Computed values

Within r2SCAN meta-GGA, a (100)-oriented YbVO₄ surface (space group I4₁/amd) (7.0 Å film) (remark: doubtful) is found to have an electron affinity of 7.03 eV. Within r2SCAN meta-GGA, the (010) surface of MgAg2SiSSe3 (space group Cm) (8.1 Å film) is found to have an electron affinity of 3.99 eV. Within r2SCAN meta-GGA, the (010) surface of Hg2Zn3Se4Te (space group Imm2) (8.4 Å film) is found to have an electron affinity of 4.22 eV. A sheet of HfP₂O₆F₂ (space group P-3m1) (3 layers) was studied in rVV10, where its electron affinity equals 3.36 eV. a (110)-oriented Tl₂Pb₂Se₃ surface (space group C2/m) (8.2 Å film) was studied in r²SCAN+SOC, where its electron affinity equals 3.49 eV. Within SOGGA, a (10-10)-oriented SrNiO₃ surface (space group P6₃mc) (4.6 Å film) is found to have an electron affinity of 2.70 eV. Within r²SCAN+D4, a (0001)-oriented Mg₃BN₃ surface (space group P6₃/m) (11.2 Å film) is found to have an electron affinity of 2.53 eV. Within HSE06 hybrid DFT, a (11-20)-oriented ordered Mg₀.₂₅Cd₀.₂₅Zn₀.₅Te surface (space group R3m) (11.0 Å film) is found to have an electron affinity of 3.33 eV. Within HSE06 hybrid DFT, a (11-20)-oriented ordered AlP₀.₄As₀.₂Sb₀.₄ surface (space group R3m) (6.1 Å film) is found to have an electron affinity of 4.84 eV. Within r²SCAN+D3(BJ), a (001)-oriented rock-salt NaH surface (7.2 Å film) is found to have an electron affinity of 0.63 eV. Within r2SCAN meta-GGA, a (001)-oriented Rb₂SrSnTe₄ surface (space group I-42m) (15.9 Å film) is found to have an electron affinity of 4.08 eV. a (101)-oriented Rb₂TeO₂F₄ surface (space group I4/m) (10.2 Å film) was studied in HSE06 hybrid DFT, where its electron affinity equals 2.08 eV. Within r²SCAN+rVV10, the (010) surface of Pb4SnS3Se2 (space group Cm) (8.4 Å film) is found to have an electron affinity of 3.31 eV. A sheet of Hf₂TiS₅Se (space group Cm) (2 layers) was studied in r²SCAN+rVV10, where its electron affinity equals 5.58 eV. A sheet of Sn₂NiF₆ (space group P-3) (2 layers) was studied in r²SCAN+rVV10, where its electron affinity equals 3.99 eV. A sheet of ordered InTe₀.₅S₀.₅ was studied in HSE06 hybrid DFT (remark: doubtful), where its electron affinity equals 4.50 eV.